## MgBe2P2 (P-3m1), (10-11) surface, 14.0 Å film
DFT-PBEsol results
surface energy: 0.67 J/m²

## BaEu2NiO5 (Immm, #71), (1 0 0)-oriented surface, 7.5-Å-thick slab
DFT-PBEsol results
surface energy: 1.05 J/m²

## AuBaBiPtSb (P21/m, #11), (0 1 0)-oriented surface, 7.2-Å-thick slab
r2SCAN+D3(BJ)+SOC results
remark: doubtful: it includes the strain energy of another functional's geometry
surface energy: 0.85 J/m²

## MnSb2Sr (P4/nmm, #129), (1 0 1)-oriented surface, 4.1-Å-thick slab
DFT-PBEsol results
remark: not the ground state
surface energy: 0.63 J/m²

## Ca6Mg2O (Fm-3m, #225), (1 1 1)-oriented surface, 5.8-Å-thick slab
MACE-MPA-0 (machine-learned potential) results
surface energy: 0.42 J/m²

## LiYF4 (I41/a), (001) surface, 10.7 Å film
SevenNet-l3i5 (machine-learned potential) results
surface energy: 0.63 J/m²

## H6IrLiRb2 (P-3m1, #164), (11-20)-oriented surface, 5.9-Å-thick slab
HSEsol+SOC results
remark: doubtful: it includes the strain energy of another functional's geometry
surface energy: 0.30 J/m²

## InLa2 (Pnma, #62), (0 1 0)-oriented surface, 11.1-Å-thick slab
HSEsol results
remark: doubtful: it includes the strain energy of another functional's geometry
surface energy: 0.91 J/m²

## AgAuInPd (I-4m2, #119), (1 0 0)-oriented surface, 8.3-Å-thick slab
optPBE-vdW results
remark: doubtful: it includes the strain energy of another functional's geometry
surface energy: 0.94 J/m²

## TaW5 (C2/m, #12), (1 0 0)-oriented surface, 4.8-Å-thick slab
PET-MAD-S 1.6 (machine-learned potential) results
surface energy: 4.41 J/m²

## Ni2PtRu (P4/mmm, #123), (1 1 0)-oriented surface, 5.6-Å-thick slab
DFT-HSE06 results
remark: doubtful: it includes the strain energy of another functional's geometry
surface energy: 2.54 J/m²

## Ba2CoN2 (C2/m, #12), (0 1 0)-oriented surface, 5.6-Å-thick slab
vdW-DF-cx results
remark: doubtful: it includes the strain energy of another functional's geometry
surface energy: 0.84 J/m²

## Ni2PtTi2 (P4/mbm, #127), (1 0 0)-oriented surface, 6.7-Å-thick slab
DFT-HSE06 results
remark: doubtful: it includes the strain energy of another functional's geometry
surface energy: 2.43 J/m²

## NbPt2 (I4/mmm, #139), (1 1 0)-oriented surface, 11.9-Å-thick slab
DFT-HSE06 results
remark: doubtful: it includes the strain energy of another functional's geometry
surface energy: 1.89 J/m²

## Sr2Rh3Sb4 (Fmmm), (001) surface, 13.3 Å film
vdW-DF3-opt2 results
remark: doubtful: it includes the strain energy of another functional's geometry
surface energy: 0.38 J/m²

## ordered RbCl0.2I0.8 (Immm, #71), (0 0 1)-oriented surface, 12.7-Å-thick slab
WC results
remark: doubtful: it includes the strain energy of another functional's geometry
surface energy: 0.22 J/m²

## GaRhRuTa (I-4m2, #119), (1 0 0)-oriented surface, 4.1-Å-thick slab
DFT-HSE06 results
remark: doubtful: it includes the strain energy of another functional's geometry
surface energy: 2.50 J/m²

## CaZn2GaAl (Imm2), (100) surface, 8.1 Å film
r2SCAN+rVV10 results
remark: doubtful: it includes the strain energy of another functional's geometry
surface energy: 1.27 J/m²

## KGaH2 (Cmcm), (001) surface, 9.0 Å film
DFT (LDA) results
remark: doubtful: it includes the strain energy of another functional's geometry
surface energy: 0.64 J/m²

## MoPt4Rh4 (I4/mmm, #139), (1 0 0)-oriented surface, 4.1-Å-thick slab
MS-B86bl results
remark: doubtful: it includes the strain energy of another functional's geometry
surface energy: 2.51 J/m²

## C2CsPtRb (P3m1, #156), (11-20)-oriented surface, 11.0-Å-thick slab
DFT-r2SCAN results
surface energy: 0.31 J/m²

## ordered BaAgAs0.5Sb0.5 (P-6m2, #187), (11-20)-oriented surface, 7.0-Å-thick slab
HISS results
remark: doubtful: it includes the strain energy of another functional's geometry
surface energy: 0.76 J/m²

## MgZr3Rh4 (R-3m), (11-20) surface, 4.6 Å film
SevenNet-l3i5 (machine-learned potential) results
surface energy: 1.12 J/m²

## AlCu2Ni3 (P-3m1, #164), (0001)-oriented surface, 6.2-Å-thick slab
DFT (LDA) results
remark: doubtful: it includes the strain energy of another functional's geometry
surface energy: 2.44 J/m²